Simulation summary

r²SCAN+rVV10 predicts that trigonal TlHg2SbF6 [P-31m] has a calculated band gap Eg of 0.27 eV.
HSE06 gives hexagonal Na4AgAuBi2 [P-6m2] a calculated band gap Eg of 0.00 eV.